First-principles data

Within r2SCAN, cubic Fe3CoN4 in No. 215 is found to have a crystal density of 6.291 g/cm3, an average distance from each atom to its closest neighbor of 1.818 Å, an a-axis lattice constant of 4.209 Å, an average nearest-neighbor distance around Co (CN = 4) of 1.849 Å and an average nearest-neighbor distance around Fe (CN = 4) of 1.814 Å.
Within r2SCAN, tetragonal CaAgAl3 in No. 107 is found to have a crystal density of 3.720 g/cm3, an average distance from each atom to its closest neighbor of 2.735 Å and an average nearest-neighbor distance around Al (CN = 5) of 2.696 Å.
monoclinic Y2Pd2Pt4Si in No. 12 was studied in r2SCAN, where its crystal density equals 12.58 g/cm3, its average distance from each atom to its closest neighbor equals 2.503 Å, its a-axis lattice constant equals 9.850 Å, its lattice parameter b equals 5.628 Å, its unit cell dimension c equals 6.607 Å and its angle between the a and c axes of the conventional cell equals 120.2 deg.
tetragonal TiSnO4 in No. 109 was studied in HSE06, where its crystal density equals 5.700 g/cm3, its average distance from each atom to its closest neighbor equals 1.965 Å, its a-axis lattice constant equals 6.603 Å, its unit cell dimension c equals 6.162 Å, its average nearest-neighbor distance around Sn (CN = 6) equals 2.051 Å and its average nearest-neighbor distance around Ti (CN = 6) equals 1.970 Å.
tetragonal ordered ZnSe0.5Te0.5 in No. 121 was studied in r2SCAN, where its crystal density equals 5.487 g/cm3, its average distance from each atom to its closest neighbor equals 2.510 Å, its a-axis lattice constant equals 5.896 Å, its unit cell dimension c equals 23.49 Å and its average nearest-neighbor distance around Zn (CN = 4) equals 2.552 Å.
Within PBEsol, tetragonal U2N2ICl in No. 99 is found to have a crystal density of 9.011 g/cm3, an average distance from each atom to its closest neighbor of 2.542 Å, an average nearest-neighbor distance around Cl (CN = 13) of 3.409 Å and an average nearest-neighbor distance around I (CN = 13) of 3.595 Å.
Within r2SCAN, cubic Hf4Ta4MnRu7 in No. 215 is found to have a crystal density of 14.24 g/cm3, an average distance from each atom to its closest neighbor of 2.738 Å, an a-axis lattice constant of 6.355 Å, an average nearest-neighbor distance around Mn (CN = 8) of 2.728 Å and an average nearest-neighbor distance around Ru (CN = 8) of 2.755 Å.
Within r2SCAN, orthorhombic Sr8Bi3SbO2 in No. 38 is found to have a crystal density of 5.552 g/cm3, an average distance from each atom to its closest neighbor of 2.897 Å, an a-axis lattice constant of 7.082 Å, a lattice parameter b of 7.082 Å, a unit cell dimension c of 17.67 Å and an average nearest-neighbor distance around Bi (CN = 9) of 3.539 Å.